mBEEF predicts that the (10$\bar{1}$1) facet of La$_2$Pd$_6$Sn (P$\bar{3}$m1) (11.6 Å film) has an electronic density of states near the Fermi level (within about 0.2 eV) of 0.508 states/eV per atom.
GGA-PBEsol predicts that BaAu$_2$Si (I4$_1$/amd) has a K$_0$ of 67 GPa.
r²SCAN gives a neutral aluminum antisite on the tantalum site (site 2 of 2) in Ta$_2$MoAlN$_2$ (P2$_1$/m) (24-atom cell) an electronic density of states near the Fermi level (within about 0.4 eV) of 0.236 states/eV per atom.
GGA-PBEsol predicts that Sc$_2$Ag$_3$ (I4/mmm) has a V/N of 19 Å3/atom.
GGA-PBEsol predicts that the (110) facet of Co$_3$Ga$_2$ (P4/mmm) (4.0 Å film) has a total magnetic moment per atom of 0.8 Bohr magnetons per atom.
MACE-MPA-0 (machine-learned potential) predicts that Zn$_3$CdSe$_8$ (R$\bar{3}$) has a transverse acoustic velocity v$_T$ in polycrystalline form of 1.931 km s⁻¹ and a Debye temperature from elastic constants of 227.2 K.
HSE predicts that CaNi$_4$Si$_6$ (I$\bar{4}$2m) has an electronic density of states near the Fermi level (within about 0.4 eV) of 0.248 states/eV per atom.
mBEEF predicts that the (001) facet of MgScNi (Cmcm) (5.7 Å film) (remark: doubtful: it includes the strain energy of another functional's geometry) has a surface energy of 1.3 J/m^2.
GGA-PBEsol gives the (010) facet of Cr$_4$N (Fdd2) (9.2 Å film) an electronic density of states near the Fermi level (within about 0.2 eV) of 1.009 states/eV per atom.
r²SCAN gives CaYSe2 (R-3m) an a-axis lattice constant of 4.095 angstrom and a lattice parameter c of 20.44 angstrom.
rev-vdW-DF2 predicts that the (10$\bar{1}$0) facet of La$_2$Ir (P$\bar{3}$m1) (14.6 Å film) has an electronic density of states near the Fermi level (within about 0.2 eV) of 1.013 states/eV per atom.
r2SCAN+D3(BJ) gives a two-dimensional crystal of Hf$_2$STe$_3$ (C2/m) (1 layer) an avg. NN distance r$_{NN}$ of 2.702 angstrom, a vertical distance between the top and bottom atoms of 3.950 angstrom, an a-axis lattice constant of 3.900 angstrom and a lattice parameter b of 13.41 angstrom.
r²SCAN gives HfNi2Ru4Zn (Amm2) a V/N of 14 Å3/atom.
optB88-vdW gives TaNb$_4$N$_5$ (Cm) (remark: doubtful: it includes the strain energy of another functional's geometry) a ΔH$_f$ of -1.3 eV/atom.
HSEsol+SOC predicts that the (110) surface of ThNiPb (F-43m) (9.3 Å film) has an ionization potential of 3.6 eV.
r²SCAN predicts that Hf4TeSe3 (C2) has a crystallographic density D$_x$ of 11.01 g/cm³, an avg. NN distance r$_{NN}$ of 2.725 angstrom, an a-axis lattice constant of 5.103 angstrom, a lattice parameter b of 12.50 angstrom, a lattice parameter c of 5.101 angstrom and a cell angle beta (conventional cell) of 90.26 degrees.
r2SCAN+D3(BJ)-ATM gives Sr$_2$ScO$_3$F (P4/nmm) a directionally averaged hole effective mass (harmonic mean) of 1.717 mₑ.
WC predicts that the (0001) surface of Cu3In (P63/mmc) (10.7 Å film) (remark: doubtful: it includes the strain energy of another functional's geometry) has a surface energy of 1.2 J/m^2.
BEEF-vdW predicts that a lanthanum-for-barium substitution (next to 4 Ag and 3 Cu) in Ba$_2$AgCu (Pmc2$_1$) (1 in 16) has an electronic density of states near the Fermi level (within about 0.4 eV) of 0.766 states/eV per atom.
LDA predicts that dititanium carbide (Ti$_2$C) (I4$_1$/amd) has an electronic density of states near the Fermi level (within about 0.4 eV) of 0.556 states/eV per atom.
HSE predicts that the (11$\bar{2}$0) facet of KTlCl$_2$ (R3m) (6.5 Å film) has an electron affinity χ of 1.6 eV.
SevenNet-0 (machine-learned potential) predicts that the (101) facet of Ti$_4$VGe$_3$ (I4/mcm) (11.1 Å film) has a surface energy of 1.7 J/m^2.
HISS predicts that the (110) surface of Nb2MoCo (Fm-3m) (4.4 Å film) has an electronic density of states near the Fermi level (within about 0.2 eV) of 0.694 states/eV per atom, a spin polarization around the Fermi energy of 29.84 % and a largest local magnetic moment (spin contribution) of 1.820 Bohr magnetons.
r2SCAN+SOC predicts that the (10$\bar{1}$0) facet of Sc$_3$RuPt$_2$ (P$\bar{3}$m1) (15.8 Å film) has an electronic density of states near the Fermi level (within about 0.2 eV) of 0.499 states/eV per atom.